Computed values

At the r²SCAN level, SnPb₃Se₂Te₂ [Cm] shows a median optical transition energy E_med of 2.414 eV.
According to HSE06, Pb3SnS2Te2 [Cm] has a median optical transition energy E_med of 2.825 eV.
At the GW (G₀W₀@r²SCAN) level, ordered MgSn₀.₅Ge₀.₅O₃ [Amm2] (2 + 2 superlattice) shows a median optical transition energy E_med of 12.41 eV.
According to PBE0, Al2Te3 [I41md] has a median optical transition energy E_med of 6.187 eV.
At the B1WC level, ordered Sc₀.₅In₀.₅N [Cmmm] (1 + 1 superlattice) shows a median optical transition energy E_med of 6.751 eV.
According to DD-RSH-CAM, KNaNb2O6 [P4mm] (1 + 1 superlattice) has a median optical transition energy E_med of 8.591 eV.
At the HSE06 level, ScLiS₂ [P3m1] shows a median optical transition energy E_med of 6.423 eV.
According to HSE06, Ag₂SiSSe₂ [Cmc2₁] has a median optical transition energy E_med of 6.233 eV.
At the PBEsol level, Cd₂C₃ [C2/m] shows a median optical transition energy E_med of 3.947 eV.
At the PBEsol level, Pb3SnSeSTe2 [Pm] (2 + 2 superlattice) shows a median optical transition energy E_med of 2.022 eV.
According to r²SCANh, chalcopyrite copper aluminum disulfide [I-42d] has a median optical transition energy E_med of 7.699 eV.
According to evGW0@r²SCAN, cubic perovskite yttrium orthoaluminate has a median optical transition energy E_med of 11.13 eV.
According to GW (G₀W₀@r²SCAN), La2Se3 [P21/m] has a median optical transition energy E_med of 5.489 eV.
At the TASK level, CuBS2 [I-42d] shows a median optical transition energy E_med of 6.873 eV.
According to HSE06, Rb₂Sn₂AsBi [P3m1] has a median optical transition energy E_med of 3.211 eV.
At the sX-LDA level, Na₂K₂PoTe [P4mm] (1 + 1 superlattice) shows a median optical transition energy E_med of 4.532 eV.
According to HSE06+D3, Al₂SeSBrCl [Pm] (2 + 2 superlattice) has a median optical transition energy E_med of 8.652 eV.
At the HSE06 level, MgSrPF [P4/nmm] shows a median optical transition energy E_med of 5.661 eV.
At the PBEsol level, ScCuS₂ [I-42d] shows a median optical transition energy E_med of 3.511 eV.
According to r²SCAN, Cu2GeTeSe2 [Cmc21] has a median optical transition energy E_med of 2.529 eV.
At the HSE06 level, Ag4Si2TeSSe4 [Cm] (1 + 1 superlattice) shows a median optical transition energy E_med of 5.745 eV.
According to PBEsol, cubic perovskite strontium germanate has a median optical transition energy E_med of 8.775 eV.
At the GW (G₀W₀@HSE06) level, Al₂YLaO₆ [P4/mmm] (2 + 2 superlattice) shows a median optical transition energy E_med of 11.23 eV.
At the HSE06 level, ScAgS₂ [I-42d] shows a median optical transition energy E_med of 6.236 eV.